Calculated properties

GaAs (gallium arsenide) in #216, interstitial He at the (110) antiphase boundary, after an in-plane translation from the ideal structure, charge state 0, relative to its most stable bulk site by HSE06 on r2SCAN geometries (VASP) (remark: not checked against measurements) → site energy (1.0 Å from the fault's middle, beside 3 Ga and 1 As) 0.009 eV, site energy (3.0 Å from the fault's middle, beside 4 Ga) -0.005 eV
bixbyite indium oxide in #206, Ag at the In position, C2 site of the In sublattice, no net charge, 1x10^20 defects per cm^3 by PBEsol (partly with r2SCAN force constants) + T-matrix and Boltzmann transport (remark: the same calculation in r2SCAN missed its lab check; the change in the bonds probably reaches beyond the atoms calculated) → mean phonon-defect scattering rate (0.5 THz) 0.016 ns⁻¹, mean phonon-defect scattering rate (1 THz) 0.23 ns⁻¹, mean phonon-defect scattering rate (1.5 THz) 1.1 ns⁻¹, mean phonon-defect scattering rate (2 THz) 4.0 ns⁻¹, mean phonon-defect scattering rate (3 THz) 20 ns⁻¹, mean phonon-defect scattering rate (4 THz) 30 ns⁻¹
step MoBr$_{4}$* + H* → MoBr$_{3}$* + HBr* on the Si-terminated (112) facet of the tetragonal phase of MoSi$_{2}$ by harmonic transition-state theory on r2SCAN+rVV10//rev-vdW-DF2 (remark: the same calculation in rev-vdW-DF2 missed its lab check on barriers; only an estimate, as no saddle converged; further bonds break past the saddle) → log10 of the forward rate constant in s⁻¹ (200 °C, per site at unit coverages) -5.2, log10 of the forward rate constant in s⁻¹ (300 °C, per site at unit coverages) -2.0, log10 of the forward rate constant in s⁻¹ (400 °C, per site at unit coverages) 0.2, log10 of the backward rate constant in s⁻¹ (300 °C, per site at unit coverages) -3.8
a-In–Ga–Zn–O with cation ratio In:Ga:Zn = 4:1:1, O atom (neighbours Ga at 1.90 Å (which has 4 O), In at 2.23 Å (5 O), In at 2.26 Å (6 O), In at 2.28 Å (6 O); 3.59 Å from the defect) at an O vacancy holding one H (charge -1; as H on metal; the missing O was bonded to 1 In and 2 Ga; nearest metals Zn at 1.7 Å, In at 1.8 Å, In at 2.3 Å, In at 2.4 Å and Ga at 3.5 Å) by r2SCAN (remark: not checked against measurements; a learned potential made the glass; metals trap two of the electrons, and in HSE06 such forms are almost never as stable as charge +1; without the cell's charged background, about 0.2 eV higher per unit of positive charge; with the core hole its sign may differ) → initial-state O 1s binding-energy shift (relative to its element's mean in the defect-free film) -0.21 eV, initial-state O 1s binding-energy shift (relative to the same atom without the defect) -0.41 eV
elementary step AlH(CH$_{3}$)$_{2}$Br* + TiBr$_{3}$* → Al(CH$_{3}$)$_{2}$Br* + TiHBr$_{3}$* on the Al-terminated (110) surface of γ-TiAl by RPBE//rev-vdW-DF2 (remark: a bond is so stretched that an adsorbate may be little more than its pieces; may include the slab's own magnetism; close to its periodic image, so may depend on the cell's size; the barrier may be far too high, as the path may not begin at the reactant's lowest pose; only an estimate, as no saddle converged) → activation barrier from the separately adsorbed reactants 0.78 eV
InGaZnO$_{4}$ (IGZO) in #10, interstitial Ga, Ga and Zn ordered in rows, charge +2, spin 1/2, about Cs symmetry, nucleus: O with 1 Ga at 2.00 Å and 3 In at 2.12 to 2.21 Å, 2.12 Å from the atom with the most spin by HSE06 (remark: this charge is never the stable one) → isotropic ¹⁷O hyperfine coupling a -63.4 MHz, axial ¹⁷O hyperfine coupling b (A∥ = a + 2b) -10.2 MHz, quadrupole coupling eQVzz/h of ¹⁷O -1.78 MHz, field-gradient asymmetry η 0.33, net spin on the atom (in its Voronoi cell) 0.065 electrons, net s spin on the atom (in its PAW sphere) 0.007 electrons
CuAu-I ordered In$_{0.5}$Ga$_{0.5}$As in #115, In antisite on the As site, total magnetization (μB): 1 for q = +1, 0 for q = 0 by HSE06 (remark: such energies were too low in their lab check) → vertical emission energy if radiative (electron capture at charge +1) 0.20 eV, vertical photoionization energy (electron release from charge 0) 0.63 eV, vertical photoionization energy (hole release from charge +1) 0.43 eV
monoclinic HfO2 in P21/c, Cr on Hf's site, charge 0, spin 1, about C1 symmetry, nucleus: O with 1 Cr at 1.81 Å and 2 Hf at 2.21 to 2.23 Å, 1.81 Å from the atom with the most spin by PBEsol on HSE06 geometries → isotropic ¹⁷O hyperfine coupling a 4.14 MHz, axial ¹⁷O hyperfine coupling b (A∥ = a + 2b) -5.78 MHz, net spin on the atom (in its Voronoi cell) -0.024 electrons
gaseous GeCl2(NEtMe), name: dichloro(ethylmethylamido)germanium by ωB97M-V//ωB97X-D3(BJ) → N 2p share of the extra electron's orbital in the relaxed anion 66 %, H 1s share of the extra electron's orbital in the relaxed anion 11 %, Cl 3p share of the extra electron's orbital in the relaxed anion 7 %, C 2p share of the extra electron's orbital in the relaxed anion 6 %, Ge 4p share of the extra electron's orbital in the relaxed anion 6 %, root-mean-square radius of the extra electron's orbital in the relaxed anion 1.8 Å
gaseous CrOBr, name: bromooxochromium by ωB97X-D3(BJ) → Hirshfeld charge on the Cr atom 0.62 e, Hirshfeld charge on the O atom -0.37 e, Hirshfeld charge on the Br atom -0.26 e, Hirshfeld spin population on the Cr atom 3.18, Hirshfeld spin population on the O atom -0.20, Hirshfeld spin population on the Br atom 0.02
O adsorbed on clean W(110), coverage 7.1 nm⁻², A = 0.85 nm² per surface cell by RPBE//r2SCAN+rVV10 (remark: r2SCAN+rVV10 missed its lab check on level shifts) → work function 4.85 eV, change in work function from the unmodified surface 0.21 eV
rutile TiO$_{2}$ with 2 Al_Ti and 1 V_O per 16-f.u. cell, min-energy config. found, (100) film, +1% biaxial strain, SG P1, ideal rutile axes, monodomain, 0 K, const. strain by LDA (remark: the same calculation in r2SCAN+rVV10 missed its lab check; the rutile cell can't hold a distortion that may lower it; the cell is polar, so this may be a frozen ferroelectric's response; undoped rutile TiO2 comes out much too soft) → mean static permittivity 341, static permittivity normal to the film 87.7, static permittivity along a 88.2, static permittivity along b 101, static permittivity along c 830
a-In–Ga–Zn–O with cation ratio In:Ga:Zn = 1:1:2, In atom (with a share of the trapped electrons; neighbours O at 2.16, 2.23, 2.34 and 2.62 Å; nearest metal Zn at 2.73 Å; 3.13 Å from the defect) at interstitial H (charge -1; as a hydroxyl; nearest metals Zn at 2.4 Å, Ga at 2.6 Å, Ga at 2.7 Å, Zn at 3.0 Å and Ga at 3.0 Å) by HSE06 ΔSCF on r2SCAN geometries (remark: not checked against measurements; a learned potential made the glass; metals trap two of the electrons, and in HSE06 such forms are almost never as stable as charge +1; without the cell's charged background, about 0.2 eV higher per unit of positive charge) → core-level In 3d binding-energy shift (relative to its element's mean in the defect-free film) -0.24 eV
ordered Hf$_{0.5}$Zr$_{0.5}$O$_{2}$ in #7, pair made of Al at the Zr position and N at the O position, ordered alloy, ground-state structure in each charge state by HSE06 (remark: the supercell may bias an open shell's anisotropy; not checked against measurements) → slope of the formation energy with tensile biaxial strain in the (001) plane (charge +1, Fermi level at the valence band top) -7 meV/%, slope of the formation energy with tensile strain under uniaxial stress along [100] (charge +1, Fermi level at the valence band top) -1 meV/%
Si$_{0.5}$Ge$_{0.5}$(100)(2×1) surface with one hydrogen atom bonded to each end of every dimer, N atom (in C5H9N2, which has no bond to the surface; bonded to 3 C; one of 2 alike) of reacted 1,3-dimethylimidazol-2-ylidene (turned into C5H9N2 (with H from the slab, with no bond to the surface)), surface concentration Γ = 0.82 nm⁻² by r2SCAN on r2SCAN+rVV10 geometries (remark: one random arrangement of the alloy; other products may be lower) → Bader charge of N (ground state) -1.32 e
Si dangling bond (backed by three Si) with added OH near the interface of HfO2 on Si(001), 0.6 Å inside the Si from interface 1, where its top (001) surface meets HfO$_{2}$ by HISS (remark: one site in one model; the site was built around H, so may be tight; a lower structure may be missing; not checked against measurements) → binding energy (positive if bound) relative to a free OH radical (charge 0 before and after) 4.37 eV, binding energy (positive if bound) relative to a free OH radical (Fermi level at mid-gap of Si) 4.37 eV, binding energy (positive if bound) relative to a free OH radical (Fermi level at the CBM of Si) 4.15 eV